First-principles data

Formula; Symmetry; Theory; Result
ZrPtGe; F-43m; SevenNet-l3i5 (machine-learned potential); lowest optical phonon at the zone centre (negative if imaginary) 169.6 cm⁻¹
WMoN; R3m; r2SCAN meta-GGA; "lowest optical phonon at the zone centre (negative if imaginary) 113.3 cm⁻¹; resistivity from phonons at 300 K (in the basal plane) 31.04 μΩ cm; resistivity from phonons at 300 K (along c) 45.87 μΩ cm; electron-phonon coupling constant λ 0.668; electrons' mean free path at 300 K 3.508 nm"